Calculated properties

crystal, symmetry, system, method, remark, result
Ti8N3O2, C2/m, "(110) surface, 10.1 Å film", DFT-LDA, doubtful: it includes the strain energy of another functional's geometry, specific surface energy 2.58 J/m²
(100) Co2Ni3Cu2 surface, "I4mm, No. 107", 6.1 Å thick, r²SCAN, -, specific surface energy 2.33 J/m²
(10-10) AgCrTe2 surface, "R-3m, No. 166", 5.7 Å thick, GGA-PBEsol, -, theoretical band-gap energy 0.00 eV
(010) Sc2IrCoGa4 surface, "Amm2, No. 38", 6.1 Å thick, BLYP, -, electronic DOS in a window of about ±0.2 eV centered on the Fermi energy 0.829 states/eV per atom
Cd3Zn2S3Te2, "Cm, No. 8", -, AM05, doubtful: it includes the strain energy of another functional's geometry, enthalpy of formation -0.46 eV per atom
CdZn2O3, "Cc, No. 9", "fluorine atom occupying an oxygen lattice site (FO) (site 1 of 3), 1/18 substitution", HSE, -, theoretical widest gap in the density of states around EF 1.508 eV; theoretical occupied-unoccupied gap 0.000 eV
platinum disulfide (PtS2), "R-3m, No. 166", "free-standing 2D crystal, 2 monolayers", rev-vdW-DF2, -, cleavage energy 0.40 J/m²
B2 VRu, "Pm-3m, No. 221", -, HSE, -, electronic DOS in a window of about ±0.4 eV centered on the Fermi energy 1.155 states/eV per atom
BeCdSe2, Pmc21, "As substituting for Se (site 1 of 2), 1 in 16", GGA-PBEsol, -, a 3.823 Å; lattice constant b 6.979 Å; lattice parameter c 6.531 Å; average distance from the dopant site to its 2 nearest neighbors 2.244 Å; volume change per atom -0.338 %
Ti5Se4, "I4/m, No. 87", "lanthanum atom occupying a titanium lattice site (LaTi) (7-fold site), x_La = 20%", r2SCAN+SOC, -, electronic DOS in a window of about ±0.4 eV centered on the Fermi energy 0.883 states/eV per atom
TaPt8, "I4/mmm, No. 139", -, DFT-LDA, doubtful: it includes the strain energy of another functional's geometry, enthalpy of formation -0.41 eV per atom
NbWS3Te, "Pm, No. 6", "neutral niobium on the tungsten site (NbW), 36-site supercell", HSE06+D3(BJ), -, electronic DOS in a window of about ±0.4 eV centered on the Fermi energy 0.313 states/eV per atom
Ag4TeSe5, I4/m, "Bi substituting for Se (next to 5 Ag and 1 Te), 1 in 15", r²SCAN, -, electronic DOS in a window of about ±0.4 eV centered on the Fermi energy 0.414 states/eV per atom
palladium silicide (Pd2Si), "P31m, No. 157", "bismuth atom occupying a palladium lattice site (BiPd) (4-fold site), 1/18 substitution", PET-OMat-S (machine-learned potential), -, substitution energy E_sub 3.61 eV
Cu4Ga3AlO8, "P2/m, No. 10", "cadmium atom occupying a gallium lattice site (CdGa) (site 2 of 3), 1/6 substitution", r2SCAN0, -, theoretical widest gap in the density of states around EF 2.191 eV; theoretical occupied-unoccupied gap 0.000 eV; total magnetization of the cell 1 Bohr magnetons; maximum site-projected spin moment 0.205 Bohr magnetons
Pt7Ag5, "P2/m, No. 10", "neutral platinum vacancy (VPt) (next to 7 Ag and 5 Pt), 24-atom cell, Pt-rich growth conditions", HSE, doubtful: it includes the strain energy of another functional's geometry, formation energy 0.89 eV